Relaxed structures from a DFT study of Ge on Al's site next to Ge on Al's site in AlN (P63mc)

They can include metastable forms, forms that only their symmetry keeps from distorting, and reference structures, such as a clean host or a free molecule. Many lattices were held, and may come from another functional. Learned potentials proposed many of the starting structures, and made any amorphous part.

A supercell with the defect (78 Al, 2 Ge and 80 N atoms, charge -1, net moment 1 μB), relaxed in HSE06:
160
Lattice="-12.4285 0 0 6.2142 -5.3817 9.9579 -1.5536 13.4542 0" pbc="T T T"
Al -10.877 4.486 0.006
Al -12.428 7.191 0.005
Al -10.879 9.891 0.003
Al -1.548 9.89 0.003
Al -9.332 12.55 0.005
Al -6.213 12.554 0.005
Al -3.095 12.552 0.007
Ge -12.424 12.6 0.128
N -7.789 -0.913 1.914
N -4.661 -0.9 1.901
N -1.532 -0.91 1.916
N -9.254 1.829 1.901
N -6.209 1.784 1.892
N -3.115 1.788 1.895
N -0.075 1.837 1.904
N -10.878 4.487 1.906
N -7.76 4.493 1.885
N -4.662 4.476 1.881
N -1.562 4.502 1.89
N -9.322 7.168 1.895
N -6.209 7.179 1.889
N -3.114 7.171 1.885
N 0.001 7.188 1.905
N -10.865 9.859 1.906
N -7.769 9.865 1.9
N -4.66 9.869 1.899
N -1.563 9.859 1.906
Ge -10.879 0.768 2.428
Al -7.751 0.887 2.503
Al -4.661 0.896 2.485
Al -1.573 0.89 2.506
Al -9.312 3.605 2.493
Al -6.216 3.579 2.469
Al -3.104 3.585 2.474
Al -0.015 3.61 2.5
Al -10.879 6.282 2.488
Al -7.762 6.279 2.47
Al -4.66 6.269 2.468
Al -1.557 6.288 2.479
Al -9.32 8.957 2.486
Al -6.212 8.972 2.48
Al -3.111 8.957 2.482
Al 0 8.987 2.509
Al -7.767 11.661 2.493
Al -4.661 11.663 2.494
Al -10.821 11.591 2.654
Al -1.609 11.591 2.656
N 1.553 -1.063 2.872
N -6.19 -1.789 4.386
N -3.131 -1.788 4.387
N -7.762 0.89 4.404
N -4.661 0.9 4.391
N -1.561 0.892 4.407
N 1.552 0.996 4.415
N -9.312 3.606 4.388
N -6.213 3.579 4.369
N -3.105 3.586 4.378
N -0.013 3.609 4.397
N -7.762 6.271 4.368
N -4.662 6.264 4.366
N -1.555 6.278 4.38
N 1.551 6.275 4.386
N -9.31 8.937 4.379
N -3.12 8.938 4.376
N -6.214 8.973 4.377
N 0 8.965 4.413
N -9.172 -1.885 4.558
N -0.15 -1.884 4.56
Al 1.553 -0.948 4.796
Al -6.212 7.173 4.941
Al -7.719 -0.9 5.04
Al -4.661 -0.895 4.983
Al -1.604 -0.899 5.041
Al -9.313 1.812 4.986
Al -6.213 1.795 4.98
Al -3.11 1.798 4.982
Al -0.01 1.813 4.987
Al -7.758 4.482 4.962
Al -4.664 4.473 4.956
Al -1.562 4.492 4.979
Al 1.554 4.483 4.979
Al -9.316 7.159 4.963
Al -3.113 7.162 4.96
Al -0.001 7.167 4.983
Al -1.582 9.813 5.04
Al 1.581 9.813 5.041
Al -7.778 9.869 4.957
Al -4.651 9.87 4.957
N -6.232 -3.58 6.847
N -3.09 -3.58 6.847
N 1.554 -0.9 6.82
N -4.664 4.476 6.848
N -6.212 7.175 6.826
N 0 -3.627 6.927
N 3.107 -3.626 6.928
N -7.741 -0.881 6.927
N -4.661 -0.896 6.885
N -1.581 -0.881 6.928
N -6.209 1.8 6.881
N -3.114 1.801 6.884
N -0.009 1.801 6.887
N 3.116 1.801 6.886
N -7.76 4.477 6.855
N -1.56 4.485 6.881
N 1.557 4.483 6.881
N -9.324 7.173 6.854
N -3.102 7.174 6.85
N 0 7.158 6.885
Al 0.008 -1.794 7.419
Al 3.1 -1.793 7.42
Al 1.554 0.878 7.429
Al -7.765 6.279 7.419
Al -4.659 6.278 7.413
Al -6.214 8.98 7.385
Al -6.207 -1.8 7.483
Al -3.116 -1.8 7.483
Al -7.762 0.908 7.481
Al -4.662 0.898 7.473
Al -1.559 0.908 7.481
Al -6.212 3.595 7.464
Al -3.116 3.596 7.47
Al 0 3.592 7.468
Al 3.115 3.594 7.468
Al -1.562 6.279 7.472
Al 1.563 6.277 7.471
Al 0 8.947 7.495
Al -3.118 8.956 7.474
Al 3.118 8.956 7.476
N -4.662 -4.408 9.235
N 0.001 -1.797 9.347
N 3.108 -1.795 9.349
N 1.554 0.895 9.348
N -7.815 6.266 9.28
N -4.606 6.261 9.273
N -1.564 -4.495 9.372
N 1.554 -4.493 9.386
N 4.669 -4.493 9.374
N -6.213 -1.79 9.378
N -3.111 -1.79 9.378
N -4.664 0.901 9.374
N -1.555 0.908 9.376
N 4.665 0.91 9.377
N -6.212 3.602 9.367
N -3.112 3.591 9.371
N 0.001 3.595 9.37
N 3.112 3.595 9.37
N -1.553 6.282 9.375
N 1.555 6.284 9.374
Al -3.114 -3.59 9.949
Al -0.005 -3.59 9.944
Al 3.112 -3.588 9.946
Al -1.548 -0.898 9.94
Al 1.554 -0.903 9.931
Al 4.656 -0.894 9.943
Al 0.006 1.795 9.944
Al 3.104 1.796 9.943
Al -6.209 -3.589 9.952
Al -3.111 1.798 9.956
Al -1.557 4.487 9.956
Al 1.558 4.49 9.955
